Calculated properties

Compound; Space group; Functional; Calculated direct gap Eg^dir [eV]
LiBaAs; P63/mmc; HSE06; 1.55
post-aragonite CO3Sr; -; r2SCAN+rVV10; 5.44